Formula & Space group & Method & Remark & Formation energy [eV atom⁻¹] \\
\hline
LiH₂PO₃S & No. 8 & MACE-MPA-0 (machine-learned potential) & - & -1.57 \\
V₄Fe₅CoAl₂ & No. 139 & DFT-r2SCAN & doubtful & -0.16 \\
TiMoN₂ & No. 58 & optB88-vdW & doubtful: it includes the strain energy of another functional's geometry & -1.42 \\
In₃GaS₄ & No. 160 & DFT (LDA) & doubtful: it includes the strain energy of another functional's geometry & -0.64 \\
rhombohedral perovskite LaGaO₃ & - & MACE-MPA-0+D3(BJ) (machine-learned potential) & - & -2.95 \\
Ca₂Ag₃Au₃Ga₄ & No. 44 & r2SCAN+SOC & - & -0.40 \\
RbNa2TeH & P4/mmm & DFT-PBEsol & - & -0.57 \\
YLaPdCu & No. 216 & optB88-vdW & - & -0.54 \\
KAlGeO₄ & No. 82 & PBEsol+D3(BJ) & - & -2.27 \\
RbLiTeCl₆ & No. 149 & DFT-PBEsol & - & -1.27 \\
Cd2Sn2SeTe3 & R3m & DFT-HSE06 & doubtful: it includes the strain energy of another functional's geometry & -0.37 \\
Zn3Se2Te & Pmm2 & PET-OMat-S (machine-learned potential) & - & -0.62 \\